compound	symmetry	system	observed	functional	remark	result
Pd<sub>2</sub>AuCuSn<sub>4</sub>	P-3m1, no. 164	constrained to the Co<sub>2</sub>AuCuSn<sub>4</sub> lattice	-	DFT (PBEsol)	-	B<sub>0</sub> 176 GPa
LiAgC<sub>2</sub>N<sub>2</sub>	R-3m, no. 166	-	-	DFT (r2SCAN)	-	volume per atom 14 A^3/atom
Ca5Au4Tl	P4/mmm	-	-	SevenNet-0 (machine-learned potential)	-	B<sub>0</sub> 45 GPa
Cr<sub>2</sub>C	I4/mcm, no. 140	constrained to the Cr<sub>2</sub>B lattice	-	PBEsol+DMFT	-	maximum PM-phase persistent d-shell moment 0.217 Bohr magnetons; maximum equal-time d-shell moment 1.918 Bohr magnetons; mass enhancement m*/m 1.271
Mn<sub>2</sub>Ag<sub>5</sub>Ga	Pbam, no. 55	-	-	PBEsol+DMFT	not the ground state	theoretical energy gap 0.0 eV
Mn<sub>5</sub>Ge<sub>3</sub>	I4/mcm, no. 140	-	Mn5Ge3 (Mn5Si3 type, P63/mcm): saturation moment per atom 1.56 μB	DFT (PBEsol)	-	net spin moment 1.2 μB per atom
FePt<sub>3</sub>Ni<sub>12</sub>	P4/mmm, no. 123	at p = 8 GPa	-	DFT (r2SCAN)	-	lattice parameter a 3.563 angstrom; length of lattice vector c 14.18 angstrom; ρ 12.41 g/cc; avg. NN distance r<sub>NN</sub> 2.489 angstrom; shortest Pt nearest-neighbour distance 2.519 angstrom; largest Pt–ligand distance in the first coordination shell 2.554 angstrom
TlLiZnS<sub>2</sub>	I-4m2, no. 119	-	-	hybrid DFT (HSE06)	-	electron effective mass 0.29 m_0
MgLa<sub>2</sub>	I4/mmm, no. 139	at p = 6 GPa	-	BEEF-vdW	-	volume per atom 29 A^3/atom
CaNa<sub>2</sub>I<sub>4</sub>	C2/m, no. 12	-	-	WC	doubtful	electron effective mass 0.78 m_0
Ca3FeNb2O9	P-3m1	at 6 GPa	-	DFT (PBEsol)	-	volume per atom 12 A^3/atom
Ag3AsS4	Pmn21	-	-	hybrid DFT (HSE06)	-	theoretical minimum direct band gap 1.718 eV
PdNi<sub>2</sub>InSb	P3m1, no. 156	(0001) in-plane biaxial strain of +2%	-	HISS+SOC	-	electronic DOS in a window of about ±0.2 eV centered on the Fermi energy 0.362 states/eV per atom; E<sub>strained</sub> − E<sub>unstrained</sub> 11.85 meV per atom; mean in-plane stress σ<sub>∥</sub> (positive = tensile) 5.587 GPa
Hg2Ga3AlIn2	Immm	-	-	DFT (PBEsol)	without LO-TO splitting	highest-frequency Γ mode without LO–TO splitting 202 1/cm
Pt<sub>6</sub>Mn<sub>5</sub>Al	C2/m, no. 12	-	-	DFT (r2SCAN)	not the ground state	heat of formation -0.6 eV per atom
Na<sub>2</sub>Cr<sub>2</sub>O<sub>7</sub>	C2/m, no. 12	-	-	DFT (r2SCAN)	-	average of the 6 shortest interatomic distances from the Na site 2.400 angstrom
As<sub>2</sub>S<sub>2</sub>Se	R3m, no. 160	(0001) in-plane biaxial strain of +0.5%	-	HLE17	-	directional harmonic mean hole mass ⟨1/m<sub>h</sub>*⟩⁻¹ 0.617 m_0
IrCu<sub>11</sub>	P-62m, no. 189	-	-	PET-OMat-S (machine-learned potential)	-	volume per atom 12 A^3/atom
In<sub>6</sub>MoO<sub>12</sub>	R-3, no. 148	-	-	GW (G₀W₀@HSE06)	-	theoretical minimum direct band gap 4.107 eV
Zn<sub>4</sub>InAlO<sub>7</sub>	P6<sub>3</sub>/mmc, no. 194	[1-100] axis strained uniaxially by -0.8%	-	DFT-LDA	-	theoretical energy gap 1.4 eV
Mo<sub>5</sub>Ag<sub>3</sub>Ni<sub>2</sub>	Cm, no. 8	at p = 10 GPa	-	DFT (PBEsol)	-	volume per atom 14 A^3/atom
Ca<sub>2</sub>CdPBi	Cmc2<sub>1</sub>, no. 36	[100] axis strained uniaxially by -2.25%	-	hybrid DFT (HSE06)	-	volume per atom 27 A^3/atom
MnFe3PtNi3	Cm	-	-	N12	not the ground state	electronic DOS in a window of about ±0.2 eV centered on the Fermi energy 1.297 states/eV per atom; DOS spin polarization near E<sub>F</sub> -5.18 %; maximum atom-resolved spin moment 2.534 Bohr magnetons
Ga4AlAs5	I-4	-	-	DFT-LDA	-	lowest q = 0 optical phonon frequency ν<sub>opt</sub> (minus sign if imaginary) 90.25 1/cm